RPBE ΔSCF on r2SCAN+rVV10 geometries run on bare TiN(100) surface, C atom (in C2H6N; bonded to 3 H and N; one of 2 alike) of the adsorbed product of the step HfCp(NMe2)3 → Hf(C5H5)(NMe2)2* + NMe2*, surface coverage 0.86 nm⁻² (remark: its lab check passed, but had no case like this; the program warned about the relaxation's electronic state; the product may have lower forms; the hole is probably overscreened in this small cell) finished: core-level C 1s binding energy (from the Fermi level, calibrated to one measured line) = 286.13 eV